Computed values

compound; theory; imaginary part of the interband dielectric function at 0.5 eV; imaginary part of the interband dielectric function at 0.75 eV; imaginary part of the interband dielectric function at 1 eV; imaginary part of the interband dielectric function at 1.25 eV; imaginary part of the interband dielectric function at 1.5 eV; imaginary part of the interband dielectric function at 2 eV
beta-AlYbB₄; r²SCAN; 50; 31; 41; 26; 14; 11